First-principles data

crystal	symmetry	method	result
FrSr₂Ta₃O₁₀	P4/mmm	r2SCAN meta-GGA	dNN(Ta–O) 1.77 Å; dNN(Sr–O) 2.61 Å; dNN(Fr–O) 3.26 Å
Ti2IrGa	Cmmm	r2SCAN meta-GGA	dNN(Ti–Ga) 2.75 Å; dNN(Ti–Ir) 2.75 Å
Mg5Rh3	I4/mmm	r2SCAN meta-GGA	dNN(Mg–Rh) 2.65 Å; first-neighbor distance r(Mg–Mg) 2.83 Å
YAg₅Al₇	Imm2	r2SCAN meta-GGA	dNN(Ag–Al) 2.61 Å; first-neighbor distance r(Al–Al) 2.65 Å; dNN(Y–Al) 3.17 Å
Mg₃Pt₂Ge₂	Pbcm	r2SCAN meta-GGA	dNN(Pt–Ge) 2.45 Å; dNN(Mg–Ge) 2.77 Å; dNN(Mg–Pt) 2.79 Å
CoRuZnGe	F-43m	r2SCAN meta-GGA	dNN(Co–Zn) 2.54 Å; dNN(Ru–Ge) 2.54 Å; dNN(Ru–Zn) 2.54 Å
LaNiGaN	P4/nmm	r2SCAN meta-GGA	dNN(Ga–N) 1.98 Å; dNN(Ni–Ga) 2.36 Å; dNN(La–N) 2.43 Å
Pd₂ZrO₆	P-31m	r2SCAN meta-GGA	dNN(Pd–O) 1.99 Å; dNN(Zr–O) 2.11 Å